DFT results

[HSE] 2H-WS2 [P63/mmc], N on S's site next to a vacancy of S, 2H polytype, at the measured lattice, charge -1, C1 symmetry: interatomic distance d_N–W from the defect N, averaged over 3 adjacent W atoms = 2.009 Å